KLiNbSe6Ta in No. 146 by DFT (PBEsol) -> energy of formation -0.7 eV per atom